Computed values

formula	symmetry	method	lowest optical phonon at the zone centre (negative if imaginary) [cm⁻¹]
rhombohedral Fe₄PtNi₃	R3m, no. 160	PET-OMat-S (machine-learned potential)	37.20
Co3PtNi2	C2/m	PET-OMat-S (machine-learned potential)	108.6
trigonal CsCrVCl₆	P312, no. 149	PET-OMat-S (machine-learned potential)	40.70
tetragonal SrScAs	P4/nmm, no. 129	DFT-PBEsol	76.85
AgCuAl3	I4mm	PET-OMat-S (machine-learned potential)	42.27
V2Fe3Al	P4/mmm	DFT-r2SCAN	155.3
orthorhombic CdHg₃ZnSe₅	Imm2, no. 44	PET-MAD-S 1.6 (machine-learned potential)	19.10
Ca4PtAu	C2/c	DFT-PBEsol	19.47
tetragonal Sc₂MoSi₂	P4/mbm, no. 127	SevenNet-0 (machine-learned potential)	87.90
tetragonal SrHfIr₂Al	I4̄m2, no. 119	SevenNet-0 (machine-learned potential)	72.71
NaBaAgSnSe4	I-4	DFT-PBEsol	31.15
tetragonal Zn₂OS	I4̄2d, no. 122	DFT-PBEsol	97.60
tetragonal TiCrN	P4/nmm, no. 129	PET-OMat-S (machine-learned potential)	177.2
trigonal La₂Pd₆Al	P3̄m1, no. 164	DFT-PBEsol	78.44
Nb2RhCo2	P4/mbm	SevenNet-0 (machine-learned potential)	78.25
tetragonal CaPtPdGa₂	P4/nmm, no. 129	PET-OMAD-S (machine-learned potential)	43.37